Calculated properties

According to DFT-r2SCAN, Mg3N2 [Ia-3] has a maximum eigenvalue of the hole effective-mass tensor of 4.39 m₀, a splitting between the top two valence bands at the VBM of 0.06 eV, a smallest energy separation to the next band among states near the valence band maximum of 0.00 eV and a splitting between the spin-up and spin-down valence band maxima of 0.00 eV.
According to DFT-HSE06, MgZn3AlAsS4 [P1] has a calculated electronic band gap of 3.1 eV.